Calculated properties

DFT-r2SCAN run on FeCoNi2P2 in P21/m, no. 11 finished: volume per atom = 10.8 Å³ per atom
r2SCAN+rVV10 run on HfPdPb in P4/nmm, no. 129 finished: volume per atom = 21.8 Å³ per atom